Calculated properties

ZB GaAs, O-Sn pair (O_As–Sn_Ga), charge +1, spin 1/2, about C3v symmetry, nucleus: As with 4 Ga at 2.45 to 2.46 Å, 6.26 Å from the atom with the most spin, mean of 3 alike
functional: PBEsol on HSE06 geometries
remark: this charge is never the stable one
eQV_zz/h at the ⁷⁵As nucleus: 7.25 MHz
net spin within the atom's Voronoi cell: 0.022 electrons